formula; symmetry; method; volume [Å³/atom]
Cl6 Rb3 Y1; P4_2/m; r²SCAN+rVV10; 30.1